HfTa2Nb2N5 (R3m) by DFT-PBEsol (remark: doubtful) → D(E) averaged from about 0.2 eV below to about 0.2 eV above E_F 0.447 states/eV per atom
Sc2GaAlS6 (R3), +2% uniaxial strain along [0001] by DFT-PBEsol → mean ε_trans -0.547 %
Ba3HfPb2O9 (Amm2), on the lattice of Ba3HfTi2O9 by DFT (r2SCAN) → average nearest-neighbor distance ⟨d_NN⟩ 2.194 Å, mean distance between the lead site and the 4 closest atoms 2.045 Å
ZrSnSi2O8 (Immm), (001)-plane biaxial strain: -4.5%, cell clamped out of plane by PW91 (remark: doubtful: it includes the strain energy of another functional's geometry) → total energy per atom referenced to zero strain 141.4 meV/atom
Pb2ZrNbO6 (Fm-3m) by DFT-PBE → D(E) averaged from about 0.2 eV below to about 0.2 eV above E_F 0.378 states/eV per atom
MgZn2HgSe4 (Pmm2), -1% (001) biaxial strain by HSE06@PBE → calculated E_g (direct) 1.523 eV
HfZrNi6B (P4mm) by SevenNet-0 (machine-learned potential) → stiffness matrix element C44 49.40 GPa
Ga3AsSb2 (I-4m2) by PET-OMAD-S (machine-learned potential) → Hill shear modulus 30.04 GPa, Young's modulus (Voigt–Reuss–Hill average) 75.77 GPa, stiffness matrix element C11 98.44 GPa, stiffness matrix element C12 20.72 GPa, stiffness matrix element C13 39.37 GPa, stiffness matrix element C33 79.84 GPa